formula, space group, case, method, computed band-gap energy [eV]
PdAl, P213, "(001) surface, 9.8 Å film", GGA-PBE, 0.00